First-principles data

In₃Ni₂Y₃ in P6̄2m, (101̄0) face, top layer a half-occupied layer of YIn, then In / r²SCAN / outward displacement of the outermost Y atoms relative to the slab centre: -0.26 Å / outward displacement of the outermost In atoms relative to the slab centre: -0.04 Å
TlKBr₄ in Pnna, (010) face, top layer a half-occupied layer of K, then Br / r2SCAN+rVV10 / outward displacement of the outermost K atoms relative to the slab centre: -0.41 Å
molybdenum ditelluride in P6̄m2, (0001) face, top layer Te, then Mo / r2SCAN+rVV10 / outward displacement of the outermost Te atoms relative to the slab centre: 0.00 Å
CoVSi in Pnma, (001) face, top layer V, then Si / r²SCAN / outward displacement of the outermost V atoms relative to the slab centre: -0.14 Å
1T-silicon ditelluride, (101̄1) face, top layer Te, then Si / r2SCAN+rVV10 / outward displacement of the outermost Te atoms relative to the slab centre: 0.86 Å
AgPS in Pnma, (100) face, top layer S, then Ag / r²SCAN / outward displacement of the outermost S atoms relative to the slab centre: 0.09 Å
C7H7KO6S in P-1, (001) surface, ending in 2 O over K / r2SCAN+rVV10 / outward displacement of the outermost O atoms relative to the slab centre: -0.02 Å
CsUZrTe5 in Pmma, (011) surface, ending in Te over U / r2SCAN+rVV10 / outward displacement of the outermost Te atoms relative to the slab centre: -0.01 Å